Computed values

| crystal | space group | case | method | remark | result |
|---|---|---|---|---|---|
| W | No. 229 | free-standing [111] nanowire (d = 0.61 nm), 5 atoms in one repeat length | PBEsol + non-self-consistent spin-orbit coupling on rescaled r2SCAN geometries | - | DOS at E$_F$ 1.24 states/(eV atom) |
| IrAl | No. 221 | Ir randomly substituted for Al, concentration 24% on the aluminum sublattice, 11.8 per 100 sites overall | LDA on PBEsol geometries | a cell changed shape, which a film might not allow | DOS at E$_F$ 0.48 states/(eV atom) |
| TaAs | No. 109 | free-standing [110] nanowire (d = 0.43 nm), 4-atom Ta$_2$As$_2$ repeat unit | RPBE on rescaled r2SCAN geometries | - | DOS at E$_F$ 0.600 states/(eV atom) |
| Nb | No. 229 | free-standing [111] nanowire (d = 0.49 nm), 3 atoms in one repeat length | r2SCAN | magnetic here, unlike the bulk, perhaps spuriously; functionals differ widely on its moments; another spin state competes | DOS at E$_F$ 1.02 states/(eV atom) |
| Rh | Fm-3m | free-standing 1.1 nm thick (111) film, 5 atomic layers, with 8 H atoms/nm² adsorbed in an ordered layer on the top face | PBEsol on rescaled r2SCAN geometries | functionals differ widely on its moments | N(E$_F$) per atom of the conductor 1.45 states/(eV atom) |
| Al$_3$Sc | No. 221 | randomly distributed N interstitials, defect-to-lattice-site ratio 12.0:100 | LDA on PBEsol geometries | - | DOS at E$_F$ 0.36 states/(eV atom) |
| TiAl | No. 123 | randomly distributed Ti vacancies, concentration 24% on the titanium sublattice, 11.8 per 100 sites overall | PBEsol | the lattice partly rebuilt itself on relaxing; a cell changed shape, which a film might not allow; not fully relaxed | DOS at E$_F$ 0.79 states/(eV atom) |
| WSi$_2$ | No. 139 | free-standing [110] nanowire (d = 1.65 nm), 72-atom W$_{24}$Si$_{48}$ repeat unit | RPBE on rescaled r2SCAN geometries | functionals differ widely on its moments; its moments gain little, and may vanish with more k-points | DOS at E$_F$ 0.499 states/(eV atom) |
| MoP | No. 187 | freestanding 1.12 nm (10-10) film, asymmetric slab of 8 atomic layers, P-terminated top surface | PBEsol on rescaled r2SCAN geometries | - | DOS at E$_F$ 0.699 states/(eV atom) |
| Cu | Fm-3m | free-standing 1.02 nm diameter [110] nanowire, 18 atoms per repeat | PBEsol on rescaled r2SCAN geometries | - | DOS at E$_F$ 0.287 states/(eV atom) |
| NiSi2 | Fm-3m | free-standing 1.14 nm thick (110) film, 6 atomic layers | RPBE on rescaled r2SCAN geometries | - | DOS at E$_F$ 0.229 states/(eV atom) |
| Ag | Fm-3m | free-standing 0.41 nm thick (100) film, 2 atomic layers | PBEsol + non-self-consistent spin-orbit coupling on rescaled r2SCAN geometries | - | DOS at E$_F$ 0.317 states/(eV atom) |
| Co | No. 194 | free-standing [10-10] nanowire (d = 0.43 nm), 6 atoms in one repeat length | PBEsol | a lower magnetic state may have been missed | DOS at E$_F$ 1.15 states/(eV atom) |
| Ta | No. 229 | P randomly substituted for Ta, defect-to-lattice-site ratio 3.0:100 | LDA on PBEsol geometries | - | DOS at E$_F$ 1.2 states/(eV atom) |
| RhAl | Pm-3m | free-standing 0.98 nm diameter [110] nanowire, 24 atoms per repeat, as Al12Rh12 | r2SCAN | - | DOS at E$_F$ 0.354 states/(eV atom) |
| NiSi | Pnma | free-standing 1.11 nm thick (001) film, 16 atomic layers, both faces Si-terminated and cut 0.59 Å above the next Ni layer | r2SCAN | - | DOS at E$_F$ 0.378 states/(eV atom) |
| Ir | No. 225 | Al randomly substituted for Ir, defect-to-lattice-site ratio 12.0:100 | PBEsol | - | DOS at E$_F$ 0.84 states/(eV atom) |
| CoAl | Pm-3m | free-standing 0.41 nm thick (111) film, 5 atomic layers, both faces Al-terminated | PBEsol | - | DOS at E$_F$ 1.89 states/(eV atom) |
| CoSi2 | Fm-3m | free-standing 0.82 nm thick (111) film, 8 atomic layers, both faces Si-terminated and cut 1.53 Å above the next Si layer | RPBE on rescaled r2SCAN geometries | - | DOS at E$_F$ 0.291 states/(eV atom) |
| Rh$_{80}$O$_{20}$ (amorphous) | - | quenched from the melt | PBEsol | a learned potential made the glass | DOS at E$_F$ 1.3 states/(eV atom) |
| TaC | Fm-3m | randomly placed F atoms on C sites, 2.9 per 100 lattice sites, or 6% of the C sites | r2SCAN on PBEsol geometries | - | DOS at E$_F$ 0.30 states/(eV atom) |
| TiSi2 | Fddd | randomly placed Ti atoms on Si sites, 11.9 per 100 lattice sites, or 18% of the Si sites | r2SCAN on PBEsol geometries | a cell changed shape, which a film might not allow | DOS at E$_F$ 0.58 states/(eV atom) |
| Al$_3$V (amorphous) | - | quenched from the melt | PBEsol | a learned potential made the glass | DOS at E$_F$ 0.58 states/(eV atom); energy above the I4/mmm crystal 0.239 eV/atom |
| Mo | No. 229 | freestanding 0.67 nm (110) film, 3-atomic-layer slab, ordered Cl adsorption on the top side at a coverage of 7.1 × 10¹⁴ atoms/cm² | RPBE on rescaled r2SCAN geometries | - | N(E$_F$) per atom of the conductor 1.04 states/(eV atom) |